{"compound": "the reaction W(CO)6* + O* → W(CO)5* + CO2* on W(110)", "method": "r²SCAN+rVV10//rev-vdW-DF2", "remark": "the same calculation in rev-vdW-DF2 missed its lab check; a lower minimum lies just before the saddle; DFT didn't follow the whole path; the top lies below the separated reactants or products", "E_a relative to separately adsorbed reactants [eV]": -0.01}
{"compound": "splitting of a free GaBrI molecule into neutral GaBr and I fragments", "method": "r²SCAN-D4//ωB97X-D3(BJ)", "remark": "not checked against measurements", "bond dissociation energy at 0 K [eV]": 1.18}
{"compound": "α-As2Te3", "space_group": "C2/m, No. 12", "system": "iodine dopant on a tellurium site, 4i lattice site, nearest-neighbour shell of 3 As atoms, mean separation 2.82 Å", "method": "r²SCAN+rVV10 with HSE06 band edges", "remark": "a lower state may be missing; a further charge may be stable; this method missed its lab check", "highest stable charge state [e]": 1, "lowest thermodynamically stable charge state [e]": -1}
{"compound": "W native oxide, modeled as a-WO3 with 4.1 OH/nm²", "system": "reaction O-H* + Ru(tmm)(CO)3 → O-Ru(CO)3(tmm·H)* (Ru(tmm)(CO)3 = tricarbonyl(trimethylenemethane)ruthenium), 1.46 nm² periodic slab, gas held at 10 Pa", "method": "transition-state theory on r²SCAN+rVV10", "remark": "this method missed its lab check on sticking probabilities; one patch of a glass that a learned potential made", "activation energy of the reaction from the adsorbed state, from the local Arrhenius slope at 250 °C [eV]": 0.83, "log10 of the pre-exponential factor for the reaction from the adsorbed state in s⁻¹ at 250 °C": 12.6, "log10 of the rate constant from the adsorbed state in s⁻¹ at 250 °C": 4.6, "log10 of the rate constant of the reverse reaction in s⁻¹ at 250 °C": 1.8, "log10 of the site-normalized forward reaction rate in s⁻¹ at 250 °C, treating the reaction as irreversible": -2.6}
{"compound": "gaseous Zn(SiMe3)", "system": "name: (trimethylsilyl)zinc", "method": "binary-encounter-Bethe (BEB) theory on Hartree-Fock orbitals with an ωB97M-V threshold", "remark": "not checked against measurements", "total electron ionization cross section at 50 eV [Å²]": 15.5, "total electron ionization cross section at 70 eV [Å²]": 16.0, "total electron ionization cross section at 100 eV [Å²]": 15.2, "total electron ionization cross section at 200 eV [Å²]": 11.9, "total electron ionization cross section at 500 eV [Å²]": 7.05, "total electron ionization cross section at 1000 eV [Å²]": 4.35}
{"compound": "6-cation-layer rutile (P42/mnm) TiO2(100) slab in vacuum", "system": "pristine surfaces, ε_biaxial = -2%", "method": "r²SCAN+rVV10", "remark": "the same calculation in HSE06 missed its lab check; the k-mesh can miss a band edge", "average bulk-referenced IP of the two surfaces [eV]": 7.89}
{"compound": "gaseous MoCp", "system": "name: (cyclopentadienyl)molybdenum", "method": "ωB97M-V without VV10//ωB97X-D3(BJ)", "magnitude of the dipole moment [D]": 1.68}
{"compound": "gas-phase dissociative ionization e⁻ + InF3(SMe2) → InF3 + Me2S⁺ + 2 e⁻", "method": "ωB97M-V//ωB97X-D3(BJ)", "remark": "not checked against measurements", "thermodynamic threshold (T = 0 K) [eV]": 9.87}